First-principles data

hybrid DFT (HSE06) run on InGaLu2O6 (space group C2/m) finished: calculated density = 9.231 g cm⁻³, average nearest-neighbor distance ⟨dNN⟩ = 2.087 Å, lattice parameter a = 10.05 Å, unit cell dimension b = 3.114 Å, lattice constant c = 7.249 Å, conventional-cell β = 91.59 °
hybrid DFT (HSE06) run on monoclinic In2SnGeO7 (space group Cm) finished: calculated density = 5.811 g cm⁻³, average nearest-neighbor distance ⟨dNN⟩ = 1.879 Å, lattice parameter a = 6.628 Å, unit cell dimension b = 8.997 Å, lattice constant c = 5.210 Å, conventional-cell β = 101.4 °
hybrid DFT (HSE06) run on tetragonal NaAcPb2Se4 (space group I-4m2) finished: calculated density = 6.856 g cm⁻³, average nearest-neighbor distance ⟨dNN⟩ = 3.079 Å, lattice parameter a = 6.205 Å, lattice constant c = 12.34 Å, mean nearest-neighbour (NN) distance of selenium for a coordination number of 6 = 3.096 Å
hybrid DFT (HSE06) run on triclinic Li4SnSiS6 (space group P1) finished: calculated density = 2.442 g cm⁻³, average nearest-neighbor distance ⟨dNN⟩ = 2.260 Å, lattice parameter a = 6.487 Å, unit cell dimension b = 6.681 Å, lattice constant c = 6.837 Å, mean nearest-neighbour (NN) distance of silicon for a coordination number of 4 = 2.138 Å
DFT (r2SCAN) run on tetragonal BaCuAg2In (space group I4mm) finished: calculated density = 7.247 g cm⁻³, average nearest-neighbor distance ⟨dNN⟩ = 2.812 Å, lattice parameter a = 4.951 Å, lattice constant c = 9.935 Å, mean nearest-neighbour (NN) distance of silver for a coordination number of 4 = 2.742 Å, mean nearest-neighbour (NN) distance of copper for a coordination number of 4 = 2.659 Å
DFT (r2SCAN) run on cubic Ni2SnO4 (space group Fd-3m) finished: calculated density = 6.415 g cm⁻³, average nearest-neighbor distance ⟨dNN⟩ = 2.003 Å, lattice parameter a = 8.534 Å, mean nearest-neighbour (NN) distance of tin for a coordination number of 4 = 1.981 Å
DFT (r2SCAN) run on monoclinic ordered Al1.5Ga0.5S3 (space group Cm) finished: calculated density = 2.369 g cm⁻³, average nearest-neighbor distance ⟨dNN⟩ = 2.233 Å, lattice parameter a = 12.54 Å, unit cell dimension b = 6.733 Å, lattice constant c = 6.750 Å, conventional-cell β = 122.5 °
DFT (r2SCAN) run on triclinic Cu4Al3GaSe2Te6 (space group P1) finished: calculated density = 5.308 g cm⁻³, average nearest-neighbor distance ⟨dNN⟩ = 2.493 Å, lattice parameter a = 7.235 Å, unit cell dimension b = 7.244 Å, lattice constant c = 8.382 Å, mean nearest-neighbour (NN) distance of gallium for a coordination number of 4 = 2.621 Å